Computed values

| formula | symmetry | functional | result |
|---|---|---|---|
| rhombohedral CoRh2TiO6 | R3, no. 146 | r2SCAN+U | in-plane (ab) electron effective mass 2.3 m_e; electron effective mass along [001] 2.9 m_e |
| orthorhombic TiMnPt2 | Pmmm, no. 47 | r²SCAN | mean atomic volume 15 Å3/atom |
| hexagonal CaMgZn | P-62m, no. 189 | r²SCAN | elastic constant C11 59.9 GPa; elastic constant C12 21.4 GPa; elastic constant C13 34.2 GPa; elastic constant C33 44.1 GPa; elastic constant C44 31.3 GPa |
| tetragonal NaFeCoAs2 | I-4m2, no. 119 | r²SCAN | first-neighbor distance r(Co–As) 2.36 Å; first-neighbor distance r(Fe–As) 2.36 Å; first-neighbor distance r(Na–As) 3.23 Å |